Simulation summary

- Hf(CH3O)(MeCp)2(CH3)(NH3) adsorbed on Hf/N-terminated HfN(100): rev-vdW-DF2 d(Hf_ads–N_surf), shortest 2.21 Å, shortest Hf(adsorbate)–Hf(surface) bond length 3.06 Å, d(C_ads–Hf_surf), shortest 2.35 Å, d(H_ads–Hf_surf), shortest 2.28 Å, d(O_ads–Hf_surf), shortest 2.19 Å, length of the longest Hf-C bond within the adsorbed species 2.65 Å